crystal; symmetry; system; theory; ⁷Li Fermi contact coupling A_iso [MHz]; anisotropic ⁷Li hyperfine constant b (A∥ = a + 2b) [MHz]; ⁷Li quadrupolar coupling constant CQ [MHz]; atomic spin population (Voronoi partitioning) [electrons]
IGZO; No. 10; Li substituting for Zn next to Mg substituting for Zn, Ga and Zn ordered in rows, charge 0, spin 1/2, about C1 symmetry, nucleus: Li with 4 O at 1.94 to 2.03 Å, part of the defect, 2.03 Å from the atom with the most spin; DD-PBE0 on HSE06 geometries; -2.95; 2.53; -0.13; -0.005
wurtzite GaN; P63mc; Li on Ga's site next to Si on Ga's site, charge +1, spin 1, about C1 symmetry, nucleus: Li with 4 N at 1.93 to 2.31 Å, part of the defect, 2.23 Å from the atom with the most spin; r²SCAN on HSE06 geometries; -8.03; -1.21; 0.38; 0.048